Calculated properties

Compound & Case & Theory & Remark & Shortest bond from adsorbate N to surface Zn [Å] & Largest change in Si-N bond length on adsorption [Å] & Largest change in C-N bond length on adsorption [Å] & Largest change in Si-C bond length on adsorption [Å] \\
\hline
SiMe2(NMe2)2 adsorbed on fluorinated wurtzite ZnO(10-10), with 11.9 F per nm² & adsorbed without dissociation, 0.75/nm² & r2SCAN+rVV10 & the surface is metastable, as it has a lower form; a bond of the surface opens & 2.10 & 0.069 & 0.033 & -0.019 \\